{"compound": "monoclinic C14H10N4", "space_group": "P21/c, no. 14", "method": "HSE06", "theoretical direct band gap [eV]": 5.17, "theoretical Eg (with SOC) [eV]": 5.12}
{"compound": "orthorhombic O9RbS2V", "space_group": "P212121, no. 19", "method": "r²SCAN", "theoretical direct band gap [eV]": 1.96}